{"compound": "HgNpSnBr6", "space_group": "P312, #149", "method": "HSE06 hybrid DFT", "calculated bandgap [eV]": 1.04}
{"compound": "YZnAlGe2", "space_group": "P3m1", "method": "HSE06 hybrid DFT", "calculated bandgap [eV]": 0.00}
{"compound": "Pb4Bi2S7", "space_group": "R-3m, #166", "method": "HSE06 hybrid DFT", "calculated bandgap [eV]": 1.01}
{"compound": "RbCo2SbCl8", "space_group": "R-3", "method": "HSE06 hybrid DFT", "calculated bandgap [eV]": 3.78}
{"compound": "La3AgO6", "space_group": "P2/m, #10", "method": "HSE06 hybrid DFT", "calculated bandgap [eV]": 2.47}
{"compound": "CsRb2EuF6", "space_group": "C2/m", "method": "HSE06 hybrid DFT", "calculated bandgap [eV]": 5.22}
{"compound": "MgInAlF6", "space_group": "P312", "method": "HSE06 hybrid DFT", "calculated bandgap [eV]": 4.95}
{"compound": "Rb2Pb2USe6", "space_group": "C2/m, #12", "method": "HSE06 hybrid DFT", "calculated bandgap [eV]": 1.71}
{"compound": "RbCmW2O8", "space_group": "C2/c, #15", "method": "HSE06 hybrid DFT", "calculated bandgap [eV]": 4.95}
{"compound": "potassium hexafluororuthenate(V)", "space_group": "R-3m, #166", "method": "HSE06 hybrid DFT", "calculated bandgap [eV]": 3.91}
{"compound": "BaTcO4Cl", "space_group": "C2/m, #12", "method": "r2SCAN meta-GGA", "calculated bandgap [eV]": 2.08}
{"compound": "Fr2MnVS4", "space_group": "C2/c, #15", "method": "HSE06 hybrid DFT", "calculated bandgap [eV]": 1.95}
{"compound": "Ba2AcMoO6", "space_group": "P21/c", "method": "HSE06 hybrid DFT", "calculated bandgap [eV]": 1.27}
{"compound": "Al4As2O9", "space_group": "Pbam, #55", "method": "HSE06 hybrid DFT", "calculated bandgap [eV]": 5.23}
{"compound": "Sr2BiSnS5", "space_group": "Cmc21, #36", "method": "HSE06 hybrid DFT", "calculated bandgap [eV]": 0.00}
{"compound": "Ba2SrGa2O6", "space_group": "I4/mmm, #139", "method": "HSE06 hybrid DFT", "calculated bandgap [eV]": 2.65}
{"compound": "C4H10CdN6OS2", "space_group": "P2/c, #13", "method": "HSE06 hybrid DFT", "calculated bandgap [eV]": 4.88}
{"compound": "CsTaPS6", "space_group": "P21/c, #14", "method": "r2SCAN+rVV10", "calculated bandgap [eV]": 1.92}
{"compound": "LaMoN3", "space_group": "P21/m, #11", "method": "HSE06 hybrid DFT", "calculated bandgap [eV]": 2.33}
{"compound": "BaCu(CO3)F2", "space_group": "P63/m, #176", "method": "r2SCAN+U", "calculated bandgap [eV]": 2.25}
{"compound": "In5BrCl4", "space_group": "I4/m, #87", "method": "r2SCAN+rVV10", "calculated bandgap [eV]": 1.34}
{"compound": "Sc4SiSeS2", "space_group": "P2/m, #10", "method": "HSE06 hybrid DFT", "calculated bandgap [eV]": 0.00}
{"compound": "KYSe2", "space_group": "R-3m, #166", "method": "HSE06 hybrid DFT", "calculated bandgap [eV]": 2.77}
{"compound": "Sr2Ni2Si", "space_group": "R-3m", "method": "HSE06 hybrid DFT", "calculated bandgap [eV]": 0.00}